Calculated properties

Crystal, System, Theory, Remark, Result
reaction Cu(hfac)(vtms)* → Cu(CF3C(O)CC(CF3)O)(vtms)* + H* on Al-terminated θ-CuAl2(001) precovered with 21.9 Cu per nm², "1.83 nm² cell, hfac: hexafluoroacetylacetonate, vtms: vinyltrimethylsilane, SiC5H12", rev-vdW-DF2, "this method missed its lab check on clean surfaces' barriers; the surface itself rearranges; the layer rearranges into a lower form than its reference; it may split as it lands; counts from the reactant's rearranged layer; the top may be too high, as its layer is in a higher form than the reactant's; the layer is metastable", "forward barrier E_a,fwd, referenced to the adsorbed reactant 1.71 eV"
"AlH(CH3)2* → Al(CH3)2* + H* on Cl-precovered, Al-terminated RuAl(100) (5.6 Cl/nm²)", in-plane cell area 1.07 nm², RPBE//rev-vdW-DF2, "the barrier may be too high, as the path starts above the reactants' lowest state; the search may have missed a lower arrangement of the layer", "forward barrier E_a,fwd, referenced to the adsorbed reactant 0.83 eV; reverse reaction barrier with respect to separately adsorbed products 0.96 eV; apparent activation barrier, referenced to the gas-phase reactant -0.19 eV; transition-state energy relative to that on the clean surface, both referenced to the gas phase 0.10 eV"
reaction IrO(EtCp)* → IrO* + (EtCp)* on Ir(100), -, r2SCAN+rVV10//rev-vdW-DF2, "the same calculation in rev-vdW-DF2 missed its lab check; an adsorbate's ring lies on the surface, and has nearly left its metal", "forward barrier E_a,fwd, referenced to the adsorbed reactant 0.43 eV"
dissociation of adsorbed CH3CH2I into adsorbed C2H5 and I on F-precovered Mo(110) (10.7 F atoms per nm²), in-plane cell area 1.12 nm², r2SCAN+rVV10//rev-vdW-DF2, "the same calculation in rev-vdW-DF2 missed its lab check on clean surfaces' barriers; the layer has a lower arrangement that the search missed; the layer rearranges into a higher form than its reference, and a lower one may exist; further bonds break past the saddle", "forward barrier E_a,fwd, referenced to the adsorbed reactant 0.21 eV; transition-state energy relative to that on the clean surface, both referenced to the gas phase 0.39 eV"
dissociation of adsorbed HCHO into adsorbed HCO and H on Cl-precovered Rh(111) (6.0 Cl atoms per nm²), in-plane cell area 1.01 nm², r2SCAN+rVV10//rev-vdW-DF2, the same calculation in rev-vdW-DF2 missed its lab check on clean surfaces' barriers; the slab's lower magnetic state isn't used, "forward barrier E_a,fwd, referenced to the adsorbed reactant 0.17 eV; reverse reaction barrier with respect to separately adsorbed products 0.81 eV; transition-state energy relative to that on the clean surface, both referenced to the gas phase 0.62 eV"
SiH3N(CH3)2* → N(CH3)2* + SiH3* on C54-TiSi2(111) (Si-terminated) with 4.4 CH3CH(CH3)O/nm² preadsorbed, in-plane cell area 1.36 nm², optB88-vdW//rev-vdW-DF2, "the same calculation in rev-vdW-DF2 missed its lab check on clean surfaces' barriers; the surface itself rearranges; the layer rearranges into a lower form than its reference; an adsorbed state may be short-lived; it may split as it lands; the layer has a lower arrangement that the search missed; counts from the reactant's rearranged layer; the top may be too high, as its layer is in a higher form than the reactant's; the search may have missed a lower arrangement of the layer", "forward barrier E_a,fwd, referenced to the adsorbed reactant 3.08 eV"
CH3CH2I* → C2H5* + I* on Ru(0001) precovered with 2.0 CH2CHCHCH2/nm², in-plane cell area 1.02 nm², r2SCAN+rVV10//rev-vdW-DF2, "the same calculation in rev-vdW-DF2 missed its lab check on clean surfaces' barriers; the barrier may be too low, as DFT didn't follow the whole path; the top lies below the separated reactants or products", "forward barrier E_a,fwd, referenced to the adsorbed reactant -0.02 eV; reverse reaction barrier with respect to separately adsorbed products 1.90 eV"
the reaction Ni(CH2CHCH2)(Cp)* → Ni(Cp)* + CH2CHCH2* on Al/Ni-terminated NiAl(110) precovered with 10.7 H per nm², 0.94 nm² cell, RPBE//rev-vdW-DF2, "DFT didn't follow the whole path; the reactant is unbound in this method, so this means little", "forward barrier E_a,fwd, referenced to the adsorbed reactant 1.04 eV"
Al(CH3)2Cl* dissociation to Al(CH3)2* and Cl* on the Al/Co-terminated CoAl(110) surface at a preadsorbed Al coverage of 14.3 nm⁻², in-plane cell area 0.91 nm², optB88-vdW//rev-vdW-DF2, the same calculation in rev-vdW-DF2 missed its lab check on clean surfaces' barriers; it may split as it lands; further bonds break past the saddle, "forward barrier E_a,fwd, referenced to the adsorbed reactant 0.24 eV"
reaction (Cp)* → cyclo[CCHCHCHCH]* + H* on Mo/Si-terminated tetragonal MoSi2(110), -, rev-vdW-DF2, this method missed its lab check, "forward barrier E_a,fwd, referenced to the adsorbed reactant 0.89 eV"
the reaction CH3Cl* → CH3* + Cl* on Si-terminated Mo5Si3(110), -, optB88-vdW//rev-vdW-DF2, the same calculation in rev-vdW-DF2 missed its lab check, "forward barrier E_a,fwd, referenced to the adsorbed reactant 0.32 eV; apparent activation barrier, referenced to the gas-phase reactant -0.14 eV"
Cp ligand loss from Al(N(CH3)2)2(Cp)* to give Al(N(CH3)2)2* and adsorbed Cp on the Al/Rh-terminated (110) surface of RhAl, -, optB88-vdW//rev-vdW-DF2, "the same calculation in rev-vdW-DF2 missed its lab check; an adsorbate's ring lies on the surface, and has nearly left its metal; an earlier saddle may be higher; the top lies below the separated reactants or products", "forward barrier E_a,fwd, referenced to the adsorbed reactant -0.10 eV"